crystal, case, theory, remark, result
"Mg–Rb pair (neutral atoms, isolated)", "lowest-energy state found, zero impact parameter, as a function of c.m. collision energy", scalar-relativistic LDA, not checked against measurements, distance of closest approach r_0 at E = 1 eV 2.611 Å; distance of closest approach r_0 at E = 3 eV 2.168 Å; distance of closest approach r_0 at E = 10 eV 1.677 Å; distance of closest approach r_0 at E = 30 eV 1.331 Å; distance of closest approach r_0 at E = 100 eV 0.978 Å; distance of closest approach r_0 at E = 300 eV 0.712 Å
"Be–K pair (neutral atoms, isolated)", "lowest-energy state found, zero impact parameter, as a function of c.m. collision energy", scalar-relativistic ωB97M-V, not checked against measurements, distance of closest approach r_0 at E = 1 eV 2.356 Å; distance of closest approach r_0 at E = 3 eV 1.869 Å; distance of closest approach r_0 at E = 10 eV 1.326 Å; distance of closest approach r_0 at E = 30 eV 1.006 Å; distance of closest approach r_0 at E = 100 eV 0.707 Å; distance of closest approach r_0 at E = 300 eV 0.4576 Å
"Y–Nb pair (neutral atoms, isolated)", "lowest-energy state found, zero impact parameter, as a function of c.m. collision energy", scalar-relativistic PBE0, not checked against measurements, distance of closest approach r_0 at E = 1000 eV 0.652 Å; distance of closest approach r_0 at E = 3000 eV 0.4658 Å
"Be–Pd pair (neutral atoms, isolated)", "lowest-energy state found, zero impact parameter, as a function of c.m. collision energy", scalar-relativistic r²SCAN, not checked against measurements, distance of closest approach r_0 at E = 1000 eV 0.3577 Å; distance of closest approach r_0 at E = 3000 eV 0.2207 Å